DFT results

formula & case & method & remark & log10 of the equilibrium fractional coverage by the intact molecule at 250 °C, ignoring reactions \\
\hline
bare W(110) & tetraisopropoxohafnium adsorbed on a full inhibitor layer of butanethiol (bound by BuSH → C4H9S* + ½ H2; 6.1 per nm²), less one molecule per cell,, 1.48 nm² cell, gas at 10 Pa & transition-state theory on r2SCAN+rVV10 & not checked against measurements; the reference layer relaxed to a lower form; with estimated vibrations & -9.7 \\
a-HfO$_2$ slab with 6.7 surface OH per nm² & tetrakis(dimethylamido)hafnium adsorbed on a full inhibitor layer of butyltrihydroxysilane (bound by Si(nBu)(OH)3 + OH* → SiC4H11O3* + H2O; 4.2 per nm²), supercell area 1.19 nm², p$_{gas}$ = 10 Pa & transition-state theory on rev-vdW-DF2//r2SCAN+rVV10 & not checked against measurements; one patch of a glass that a learned potential made; the reference layer relaxed to a lower form; with estimated vibrations & -9.7 \\
clean ruthenium (0001) surface & HfCl4 adsorbed on a full inhibitor layer of 1,3-diisopropylimidazol-2-ylidene (bound by IiPr → C9H15N2* + ½ H2; 1.9 per nm²), supercell area 1.57 nm², p$_{gas}$ = 10 Pa & transition-state theory on rev-vdW-DF2//r2SCAN+rVV10 & not checked against measurements; with estimated vibrations & -9.4 \\
TiN(100) (clean surface) & bis(acetylacetonato)dicarbonylruthenium adsorbed on a full inhibitor layer of aniline (bound by aniline → C6H6N* + ½ H2; 4.5 per nm²), supercell area 1.78 nm², p$_{gas}$ = 10 Pa & transition-state theory on r2SCAN+rVV10 & not checked against measurements; with estimated vibrations & -9.6 \\
α-cristobalite SiO$_2$(101) surface with 4.9 OCH$_3$ groups per nm² & tricarbonyl(trimethylenemethane)ruthenium adsorbed, supercell area 1.63 nm², p$_{gas}$ = 10 Pa & transition-state theory on r2SCAN+rVV10 & not checked against measurements & -8.7 \\